BiO32P8Sb7 (Cm) by rev-vdW-DF2 -> net magnetic moment μ 0.0 μ_B/atom
Ca2Pt2Zn (Immm) by r2SCAN+rVV10 -> net magnetic moment μ 0.0 μ_B/atom
FeN2W (P6_3/mmc) by DFT-r2SCAN -> net magnetic moment μ 0.0 μ_B/atom
Al3LaO6 (C2/c) by DFT-r2SCAN -> net magnetic moment μ 0.0 μ_B/atom
Cu8In7Mg16Se32Ta (P1) by r2SCAN+rVV10 (remark: the magnetic order is undecided) -> net magnetic moment μ 0.0 μ_B/atom
MnIn31O32 (I4mm) by DFT-r2SCAN (remark: the magnetic order is undecided) -> net magnetic moment μ 0.1 μ_B/atom
B2CeRu3 (P6/mmm) by DFT-r2SCAN -> net magnetic moment μ 0.0 μ_B/atom
CaBiCrO5 (Pbca) by DFT-r2SCAN (remark: the magnetic order is undecided) -> net magnetic moment μ 0.1 μ_B/atom
ScTe2 (Pnma) by r2SCAN+rVV10 -> net magnetic moment μ 0.0 μ_B/atom
B2BaHfO6 (R-3c) by r2SCAN+rVV10 -> net magnetic moment μ 0.0 μ_B/atom
BaO12Pb2S3 (P1) by DFT-r2SCAN -> net magnetic moment μ 0.0 μ_B/atom
Bi32Ca15GeO64 (C2/m) by r2SCAN+rVV10 -> net magnetic moment μ 0.0 μ_B/atom
AsCa3N (Pnma) by DFT-r2SCAN -> net magnetic moment μ 0.0 μ_B/atom
CsLaZnTe3 (Cmcm) by r2SCAN+rVV10 -> net magnetic moment μ 0.0 μ_B/atom
K2ZnGeO4 (Pca21) by DFT-r2SCAN -> net magnetic moment μ 0.0 μ_B/atom
Al4Au4La3 (Immm) by DFT-r2SCAN -> net magnetic moment μ 0.0 μ_B/atom
Al3Pd2Y (P6/mmm) by DFT-r2SCAN -> net magnetic moment μ 0.0 μ_B/atom
KS4SiY (P2_1) by DFT-r2SCAN -> net magnetic moment μ 0.0 μ_B/atom
GaNbZr (P6_3/mmc) by r2SCAN+rVV10 -> net magnetic moment μ 0.0 μ_B/atom
CoMn2Sn3 (Cmmm) by DFT-r2SCAN -> net magnetic moment μ 1.4 μ_B/atom
rocksalt CTi (Fm-3m) by DFT (LDA) -> net magnetic moment μ 0.0 μ_B/atom
LuZrN2 (R-3m) by DFT-r2SCAN -> net magnetic moment μ 0.0 μ_B/atom
Ga3Mn5 (Cmmm) by DFT-r2SCAN -> net magnetic moment μ 0.0 μ_B/atom
Hf3Te2 (I4/mmm) by optB86b-vdW -> net magnetic moment μ 0.0 μ_B/atom